DFT results

Within DD-PBE0 on HSE06 geometries, a titanium-for-silicon substitution adjacent to a carbon interstitial in 4H-SiC (4H polytype, charge -1, spin 1/2, on the quasi-cubic site of Si, about Cs symmetry, nucleus: Si with 4 C at 1.84 to 1.91 Å, 4.39 Å from the atom with the most spin, mean of 2 alike) (remark: the isotropic part lacks core polarization) is found to have an isotropic ²⁹Si hyperfine coupling a of -15.9 MHz and an axial ²⁹Si hyperfine coupling b (A∥ = a + 2b) of -1.10 MHz.
Within PBEsol on HSE06 geometries, Te on Si's site next to Te on Si's site in diamond cubic Si in Fd-3m (charge +1, spin 1/2, about C3v symmetry, nucleus: Si with 3 Si at 2.33 to 2.35 Å and 1 Te at 2.57 Å, 4.88 Å from the atom with the most spin, mean of 3 alike) (remark: probably depends on the cell's size; the isotropic part lacks core polarization) is found to have an isotropic ²⁹Si hyperfine coupling a of -2.11 MHz and an axial ²⁹Si hyperfine coupling b (A∥ = a + 2b) of -0.92 MHz.